Simulation summary

| formula | system | method | remark | result |
|---|---|---|---|---|
| the reaction BH3* + F* → BH2* + HF* on Mo(110) precovered with 7.1 F per nm² | 1.12 nm² cell | RPBE//rev-vdW-DF2 | the layer rearranges into a higher form than its reference, and a lower one may exist | activation barrier from reactants adsorbed at infinite separation 1.30 eV; change in transition-state energy from the clean surface, with both energies relative to the gas 0.97 eV |
| reaction H2* + Cl* → HCl* + H* on Rh(111) precovered with 6.0 I per nm² | lateral cell area: 1.01 nm² | optB88-vdW//rev-vdW-DF2 | the same calculation in rev-vdW-DF2 missed its lab check on clean surfaces' barriers; DFT didn't follow the whole path | activation barrier from reactants adsorbed at infinite separation 0.97 eV; E$_{a}$,rev (from separately adsorbed products) 0.67 eV |
| the reaction Ru(EtCp)(dmpd)* + O* → Ru(CH3C(CH)CHC(CH2)CH3)(EtCp)* + OH* on Ru(0001) precovered with 5.0 O per nm² | 1.59 nm² cell, dmpd: 2,4-dimethylpentadienyl | rev-vdW-DF2 | this method missed its lab check on clean surfaces' barriers | activation barrier from reactants adsorbed at infinite separation 1.22 eV |